Calculated properties

Crystal & Space group & Theory & Result \\
\hline
tetragonal ordered CaIn$_{0.5}$Al$_{0.5}$ & P4/mmm, no. 123 & r²SCAN & nearest neighbours (Ca–Al) 3.27 Å; nearest neighbours (Ca–In) 3.27 Å \\
orthorhombic N6 Ti4 Zr1 & Cmcm, no. 63 & r²SCAN & nearest neighbours (Ti–N) 1.96 Å; nearest neighbours (Zr–N) 2.18 Å \\
monoclinic Cu2 Ga3 La2 & C2/m, no. 12 & r²SCAN & nearest neighbours (Cu–Ga) 2.54 Å; nearest neighbours (Ga–Ga) 2.56 Å; nearest neighbours (La–Cu) 3.09 Å \\
orthorhombic Al1 Cl4 Cs1 & Pnma, no. 62 & r2SCAN+rVV10 & nearest neighbours (Al–Cl) 2.14 Å; nearest neighbours (Cs–Cl) 3.52 Å \\
hexagonal Sn3 Yb5 & P6$_3$/mcm, no. 193 & r²SCAN & nearest neighbours (Yb–Sn) 3.08 Å \\
TlSr2PuBr8 & P2/m & r2SCAN+U & nearest neighbours (Pu–Br) 2.86 Å; nearest neighbours (Sr–Br) 3.00 Å; nearest neighbours (Tl–Br) 3.20 Å \\
rhombohedral Ca4 Ge1 Zn3 & R-3m, no. 166 & r²SCAN & nearest neighbours (Ca–Zn) 3.07 Å; nearest neighbours (Ca–Ge) 3.10 Å \\
MnFeIrGa & F-43m & r²SCAN & nearest neighbours (Fe–Ir) 2.60 Å; nearest neighbours (Mn–Ga) 2.60 Å \\
hexagonal Cu1 Zn1 Zr1 & P-6m2, no. 187 & r²SCAN & nearest neighbours (Cu–Zn) 2.52 Å; nearest neighbours (Zr–Zr) 2.88 Å \\
triclinic S27 Sb17 & P1, no. 1 & r2SCAN+rVV10 & nearest neighbours (Sb–S) 2.34 Å \\
monoclinic Ag3 F6 I2 Sb1 & C2/m, no. 12 & r²SCAN & nearest neighbours (Sb–F) 1.90 Å; nearest neighbours (Ag–I) 2.71 Å \\
triclinic Nb3 Te5 & P1, no. 1 & r2SCAN+rVV10 & nearest neighbours (Nb–Te) 2.70 Å \\
orthorhombic As1 Ba1 In1 & Pnma, no. 62 & r2SCAN+rVV10 & nearest neighbours (In–As) 2.69 Å; nearest neighbours (Ba–As) 3.24 Å \\
tetragonal Mn2 Pd1 Pt9 & P4/mmm, no. 123 & r²SCAN & nearest neighbours (Mn–Pt) 2.74 Å; nearest neighbours (Pt–Pt) 2.76 Å; nearest neighbours (Pd–Pt) 2.77 Å \\
monoclinic Ce1 Na2 Pu1 Te4 & P2/m, no. 10 & r2SCAN+rVV10 & nearest neighbours (Pu–Te) 3.15 Å; nearest neighbours (Ce–Te) 3.19 Å; nearest neighbours (Na–Te) 3.22 Å \\
C13H11ClCuN3 & Cmc21 & r2SCAN+rVV10 & nearest neighbours (N–H) 1.01 Å; nearest neighbours (C–H) 1.09 Å; nearest neighbours (C–C) 1.36 Å; nearest neighbours (C–N) 1.36 Å; nearest neighbours (Cu–N) 1.87 Å; nearest neighbours (Cu–Cl) 2.10 Å \\
Ga3Pu(BO3)4 & C2 & r2SCAN+U & nearest neighbours (B–O) 1.36 Å; nearest neighbours (Ga–O) 1.92 Å; nearest neighbours (Pu–O) 2.38 Å \\
monoclinic Ag1 La2 Mg6 & C2/m, no. 12 & r²SCAN & nearest neighbours (Mg–Ag) 2.70 Å; nearest neighbours (La–Mg) 3.37 Å \\
orthorhombic Ca1 Rh6 Sn6 & Immm, no. 71 & r²SCAN & nearest neighbours (Rh–Sn) 2.69 Å; nearest neighbours (Sn–Sn) 2.83 Å; nearest neighbours (Ca–Sn) 2.91 Å \\
monoclinic Au1 Cu2 Pt8 & C2/m, no. 12 & r²SCAN & nearest neighbours (Pt–Cu) 2.66 Å; nearest neighbours (Pt–Pt) 2.70 Å; nearest neighbours (Pt–Au) 2.79 Å \\
orthorhombic Rh3 V2 & Immm, no. 71 & r²SCAN & nearest neighbours (V–Rh) 2.55 Å \\
trigonal K1 O8 Rb3 Ru2 & P-3m1, no. 164 & r²SCAN & nearest neighbours (Ru–O) 1.74 Å; nearest neighbours (K–O) 2.60 Å; nearest neighbours (Rb–O) 2.70 Å \\
Ti3PtAl2N & Fd-3m & r²SCAN & nearest neighbours (Ti–N) 2.14 Å; nearest neighbours (Pt–Al) 2.50 Å \\
orthorhombic Ba2 Cd1 Se3 & Pnma, no. 62 & r2SCAN+rVV10 & nearest neighbours (Cd–Se) 2.63 Å; nearest neighbours (Ba–Se) 3.23 Å \\